First-principles data

Task: estimate the r²SCAN+rVV10 result for Zr8C4N3 (P4_332).
Answer: cell volume per atom 13.5 A^3/atom

Q: What does r2SCAN give for the barium gallium oxide Ba3Ga4O9 (P-1)?
A: The aa component of the lattice thermal conductivity tensor at 600 K (BTE with r2SCAN force constants) is 0.87 W/mK, the phonon thermal conductivity along b at 600 K from r²SCAN Boltzmann transport calculations is 0.99 W/mK, the c-axis lattice thermal conductivity at 600 K from the Boltzmann transport equation with r2SCAN is 1.03 W/mK, the phonon MFP at 50% of cumulative κL at 600 K from the Boltzmann transport equation with r2SCAN is 9.6 nm, the r2SCAN-BTE orientationally averaged lattice thermal conductivity at 600 K in the isotopically pure limit is 0.97 W/mK and the 4ph scattering rate Γ_4ph normalised by the total rate for heat-carrying modes at 600 K (BTE with r2SCAN force constants) is 35.1 %.

Q: What does r2SCAN give for a (20-25) slab of Hf2VIr3 intermetallic (R-3m)?
A: The work function φ is 3.69 eV.

Task: estimate the HSE06 result for monocalcium aluminate (CaAl2O4) (P2_1/m).
Answer: calculated bandgap energy 6.97 eV

Q: What does HSE06+D3 give for Pb3P4O13 (P-1)?
A: The magnetic moment per atom is 0.00 μ_B/atom.

Q: What does HSE06 give for CuZnGaSe3 (Cm)?
A: The cell volume per atom is 22.5 A^3/atom.

Task: estimate the r²SCAN+rVV10 result for Fe4Ir intermetallic (R-3m).
Answer: cell volume per atom 12.4 A^3/atom

Task: estimate the r2SCAN result for SrGeTeO6 (P312).
Answer: formation energy per atom -1.97 eV per atom

Task: estimate the r²SCAN+rVV10 result for the tantalum gallium arsenide Ta5Ga2As (Fmmm).
Answer: current spin polarization (I_maj − I_min)/(I_maj + I_min) 0.00 %, Fermi velocity (RMS average) 3.07 10⁵ m/s, smallest principal value of the plasma frequency tensor 2.24 eV, resistivity–mean free path product 19.7 10⁻¹⁶ Ω m², resistivity–mean free path product along the most favorable axis 15.6 10⁻¹⁶ Ω m² and worst-axis ρλ product 28.9 10⁻¹⁶ Ω m²

Q: What does r2SCAN give for a (1 0 3) slab of iridium indium boride Ir2InB2 (I4/mmm)?
A: The work function φ is 4.94 eV.

Q: What does r2SCAN give for Mo2S3 (P21/m)?
A: The resistivity–mean free path product is 26.6 10⁻¹⁶ Ω m², the resistivity–mean free path product along the most favorable axis is 10.4 10⁻¹⁶ Ω m², the worst-axis ρλ product is 154.5 10⁻¹⁶ Ω m² and the current spin polarization (I_maj − I_min)/(I_maj + I_min) is 5 %.

Q: What does derived from AMSET without the carriers' screening of phonons (r²SCAN's bands fitted to HSE06's, with spin-orbit coupling), and from the phonons' Boltzmann equation (r²SCAN+rVV10) give for IrTe6Br3 (R-3c)?
A: The p-type zT_max at 600 K with κ_lat extrapolated from 300 K is 0.474.